Simulation summary

[hybrid DFT (HSE06)] polar orthorhombic (Pca21) Hf0.5Zr0.5O2 with La on 12.5% of the cation sites and Mo on 6.25% of the cation sites, stress-free, one quasi-random Hf13Zr13La4Mo2O64 cell (remark: the polar phase is strongly distorted): mean static permittivity (at fixed strain) = 30.5, static permittivity along the long axis a (at fixed strain) = 21.6, static permittivity along b (at fixed strain) = 34.3, static permittivity along the polar axis c (at fixed strain) = 35.5
[r2SCAN+rVV10] Cu solute at the Ir(111)∥BLG coincidence-lattice interface, solute on the most compressed Ir site, 0.83 nm² per solute atom, 13:16 surface-cell match, 13.9° rotation, graphene strain -0.5% and -0.5% (remark: not checked against measurements; an idealized interface, with no sites tried inside the graphene): segregation energy from a substitutional site in bulk Ir (negative if bound) = -0.33 eV
[HSE06 on r2SCAN geometries] non-crystalline In–Ga–Zn oxide with [In]:[Ga]:[Zn] = 1:4:1, O atom (bonded to 3 Ga at 1.83 to 1.96 Å), defect-free, melt-quenched sample 8 (remark: such values missed their lab check; a learned potential made the glass): quadrupole coupling C_Q of ¹⁷O = 4.84 MHz
[r2SCAN+rVV10] ZrO2 in the tetragonal P42/nmc structure with Mg replacing 6.25% of the cations, charge-balanced by vacancies on 3.12% of the O sites, in-plane lattice fixed to the polar phase's (111) plane at 0% biaxial strain, most stable orientation of this phase, one Zr30Mg2O62 special quasirandom structure (remark: this method missed its lab check): energy relative to the polar Pca21 film = -12.4 meV per formula unit